Calculated properties

r²SCAN+U gives FeMgO4Rh [P4122, tetragonal] a mean atomic volume of 10.9 Å³ per atom. r2SCAN predicts that CoHf2Zr [P4/mmm, tetragonal] has a mean atomic volume of 19.2 Å³ per atom. r²SCAN+rVV10 predicts that C20H14N2 [P21, monoclinic] has a mean atomic volume of 9.5 Å³ per atom. r2SCAN predicts that CeHfO8Ti2 [I-4, tetragonal] has a mean atomic volume of 11.4 Å³ per atom. r2SCAN predicts that CuLa2P3Rh4 [P-4m2, tetragonal] has a mean atomic volume of 16.9 Å³ per atom. r2SCAN predicts that Ba2Ca6Rh [Fm-3m, cubic] has a mean atomic volume of 43.1 Å³ per atom. r2SCAN gives Ca7Ge2NbN9 [P21/m] a mean atomic volume of 14.6 Å³ per atom. r2SCAN predicts that Ba3Sr6Ir [Cmcm] has a mean atomic volume of 53.4 Å³ per atom.